First-principles data

Within PBEsol, Au₂PbGa₂ (P6₃/mmc, no. 194) (remark: doubtful) is found to have a θD^el of 148.5 K.
Within BEEF-vdW, MoRu2Ni (P4/mmm) is found to have a θD^el of 496.2 K.
Within MACE-MPA-0 (machine-learned potential), SrNb2O5 (Cmmm) is found to have a θD^el of 489.4 K.
Within PBEsol, Pt₃Cu₂Al (Cmmm, no. 65) is found to have a θD^el of 313.2 K.
Within PBEsol, Sr₂AgSn (P2₁/m, no. 11) is found to have a θD^el of 187.1 K.
Within r2SCAN, Ag₂CaCl₄ (C2/m, no. 12) is found to have a θD^el of 158.8 K.
Within r2SCAN, Zn5Ir6Al (Immm) is found to have a θD^el of 362.2 K.
Within PBEsol, TaIr2Co (Amm2) (on the lattice of MoIr2Co) is found to have a θD^el of 441.9 K.
Within HISS, LiAgSc₂Se₄ (I-4, no. 82) is found to have a θD^el of 178.1 K.
Ti₃ZrC₃ (Cmcm, no. 63) (constrained to the Ti₃VC₃ lattice) was studied in PBEsol, where its θD^el equals 781.6 K.
Within r2SCAN, V₄Fe₂NiPtSn₄ (I-4, no. 82) is found to have a θD^el of 322.2 K.
Within PBEsol, TiBi₂Sb (Cmc2₁, no. 36) is found to have a θD^el of 226.6 K.
Mo₄Mn₅CrNi₂ (C2/m, no. 12) was studied in PBEsol, where its θD^el equals 556.3 K.
Within PBEsol, Sr₂CoAl (R3m, no. 160) (constrained to the Sr₂PdAl lattice) is found to have a θD^el of 155.9 K.
Al₂Se₃S₂ (Cm, no. 8) was studied in HSE06, where its θD^el equals 271.3 K.
Within MACE-MPA-0 (machine-learned potential), caesium nickel fluoride (Pm-3m, no. 221) (remark: not the ground state) is found to have a θD^el of 313.7 K.
AlGaS₂Se (Cm, no. 8) was studied in PBEsol, where its θD^el equals 284.3 K.
Y₄CuO₇ (C2/m, no. 12) was studied in PBEsol, where its θD^el equals 446.8 K.
Na₂InBiBr₆ (R3, no. 146) was studied in r2SCAN, where its θD^el equals 117.5 K.
Within r2SCAN, RbInAsH (P63mc) is found to have a θD^el of 234.3 K.
Ag₃NO₃Se (R3c, no. 161) was studied in PBEsol, where its θD^el equals 164.0 K.
Within r2SCAN, ScBi2O4Cl (P4/mmm) is found to have a θD^el of 322.3 K.
Within r2SCAN, CdMg7S6Se2 (P3m1) is found to have a θD^el of 311.6 K.
SrSnTi₂O₆ (R3, no. 146) (constrained to the SrSnHf₂O₆ lattice) was studied in PBEsol, where its θD^el equals 296.7 K.